{"compound": "KLiTa2O6", "space_group": "R3", "method": "GGA-PBEsol", "remark": "doubtful", "hole effective mass (harmonic mean over directions) [m_0]": 1.944}
{"compound": "Ga2BP3", "space_group": "Imm2", "method": "r2SCAN+D4", "hole effective mass (harmonic mean over directions) [m_0]": 0.246}
{"compound": "CO2", "space_group": "P3221", "method": "GW (G0W0 from PBEsol)", "calculated band gap [eV]": 9.05}
{"compound": "Mg2NiCd2Zn", "space_group": "F222", "system": "+1% uniaxial strain along [100]", "method": "vdW-DF2", "density of states N(E) averaged over approximately E_F ± 0.4 eV [states/eV per atom]": 0.339, "strain energy [meV/atom]": 0.311, "uniaxial stress σ (positive in tension) [GPa]": 0.569}
{"compound": "HfTi4N5", "space_group": "I4/m", "system": "-2.4% strain applied along the [100] axis", "method": "PET-OMat-S (machine-learned potential)", "strain energy [meV/atom]": 8.040, "uniaxial stress σ (positive in tension) [GPa]": -10.92}
{"compound": "GePN3", "space_group": "Amm2", "method": "GGA-PBE", "mass density [g/cm^3]": 3.995, "average nearest-neighbor distance ⟨d_NN⟩ [Å]": 1.696, "lattice constant a [Å]": 2.850, "cell parameter along the b axis [Å]": 5.258, "unit-cell edge length c [Å]": 8.078, "average nearest-neighbor distance at the 5-coordinate Ge site [Å]": 1.927}
{"compound": "Pb2ZrTiO6", "space_group": "Fm-3m", "method": "r²SCAN", "calculated band gap [eV]": 2.75}
{"compound": "Co3Au3Sn2", "space_group": "P-6m2", "system": "-1.5% equibiaxial strain in (0001)", "method": "GGA-PBEsol", "calculated band gap [eV]": 0.00}
{"compound": "SnGe2Si5", "space_group": "P3m1", "system": "+1.6% equibiaxial strain in (0001)", "method": "rev-vdW-DF2", "density of states N(E) averaged over approximately E_F ± 0.2 eV [states/eV per atom]": 0.111}
{"compound": "AsSbO4", "space_group": "Pnna", "method": "SevenNet-0 (machine-learned potential)", "remark": "without LO-TO splitting", "highest optical phonon frequency at Γ [cm⁻¹]": 790}
{"compound": "4H-ZnS", "system": "(0001) plane strained biaxially by +1.5%, remaining dimensions unchanged", "method": "Stillinger-Weber (force field)", "strain energy [meV/atom]": 4.252, "mean in-plane stress σ_∥ (positive = tensile) [GPa]": 2.233}
{"compound": "TiNbGe2Si2", "space_group": "F222", "system": "+1% strain applied along the [010] axis", "method": "GGA-PBEsol", "average volume per atom [Å³/atom]": 15.0}
{"compound": "FeVN2", "space_group": "R-3m", "method": "GGA-PBE", "average volume per atom [Å³/atom]": 8.3}
{"compound": "InAlSb2", "space_group": "Pmn21", "system": "-1.5% equibiaxial strain in (100)", "method": "GGA-PBE", "strain energy [meV/atom]": 4.009, "mean in-plane stress σ_∥ (positive = tensile) [GPa]": -1.298}
{"compound": "Cd3ZnTe2Se2", "space_group": "Cmm2", "system": "+1.5% [010] uniaxial strain, lateral dimensions fixed", "method": "LDA", "m_e* [m_0]": 0.05}
{"compound": "Zn2PCl", "space_group": "P-4m2", "method": "SevenNet-0 (machine-learned potential)", "remark": "without LO-TO splitting", "highest optical phonon frequency at Γ [cm⁻¹]": 304}